Simulation summary

CoCu in R-3m, Al substituting for Co, 25% Al by SCAN => N(E) within ~0.4 eV of E_F 0.387 states/eV per atom, degree of spin polarisation around E_F -26.55 %, net spin magnetic moment per cell 4.057 μB, largest atomic spin magnetic moment 1.498 μB